DFT results

| compound | case | functional | remark | upper-bound log10 k(p→∞) at 200 °C, with k in s⁻¹ | upper-bound log10 k(p→∞) at 300 °C, with k in s⁻¹ | upper-bound log10 k(p→∞) at 400 °C, with k in s⁻¹ |
|---|---|---|---|---|---|---|
| the gas-phase reaction W(CO)5(py) → W(CO)5 + pyridine | py: pyridine | a collision-limit estimate on ωB97M(2)//PBE0-D3(BJ) | not checked against measurements | 0.2 | 3.5 | 5.8 |